According to r²SCAN+rVV10, ZrCl4 adsorbate on a substrate-free MoS2 monolayer (non-dissociative adsorption, θ = 0.72 nm⁻²) has a smallest interatomic distance between non-bonded adsorbate Zr and surface S atoms of 3.86 Å and a largest adsorption-induced change in Zr-Cl bond length of -0.004 Å.